Computed values

SbOF3 (space group P-1, no. 2), (001) surface plane, top layer F, then F and SbF, from the bulk band edges
functional: HSE06 hybrid DFT
ionization energy: 11.23 eV

Sr2NdCu2NbO8 (space group I4/mcm), (116) surface, ending in half a plane of O over 2 O, from the bulk band edges
functional: HSE06 hybrid DFT
remark: 4f levels left out
ionization energy: 6.49 eV

CdGaSbS (space group R3m, no. 160), (01-18) surface plane, top layer GaSb, then CdS, from the bulk band edges
functional: r²SCAN+rVV10
ionization energy: 4.83 eV

cubic BaCl2 (space group Fm-3m, no. 225), (110) surface plane, top layer a half-occupied layer of BaCl2, then BaCl2, from the bulk band edges
functional: r²SCAN+rVV10
ionization energy: 6.97 eV

Sr2GaTaO6 (space group I4/m), (110) surface, ending in O over GaTaO2, from the bulk band edges
functional: HSE06 hybrid DFT
ionization energy: 7.17 eV

BiCu3S3 (space group P212121), (011) surface, ending in S over Cu and S, from the bulk band edges
functional: r2SCAN meta-GGA
ionization energy: 5.07 eV
lab value: BiCu3S3 (P212121): ionisation energy 5.18 eV (cleaned surface, slight bismuth oxide remnant, XPS)

pyrite-type MgF2, (111) surface plane, top layer 3 F, then Mg4F2, from the bulk band edges
functional: HSE06 hybrid DFT
ionization energy: 11.04 eV

AgPdZr2F11 (space group C2/m), (11-1) surface, ending in F over AgF and F, from the bulk band edges
functional: HSE06 hybrid DFT
ionization energy: 7.20 eV

Zr3SnO8 (space group I-42m, no. 121), (112) surface plane, top layer O, then O and 2 O, from the bulk band edges
functional: r2SCAN meta-GGA
ionization energy: 7.53 eV

cubic perovskite RbCdF3, (100) surface plane, top layer CdF2, then RbF, from the bulk band edges
functional: r2SCAN meta-GGA
ionization energy: 6.57 eV

Ca6GaN5 (space group P6_3/mcm, no. 193), (10-11) surface plane, top layer CaN, then Ca, from the bulk band edges
functional: r2SCAN meta-GGA
ionization energy: 3.58 eV

SnGe2O6 (space group C2/c, no. 15), (100) surface plane, top layer O, then O and Ge, from the bulk band edges
functional: r2SCAN meta-GGA
ionization energy: 8.05 eV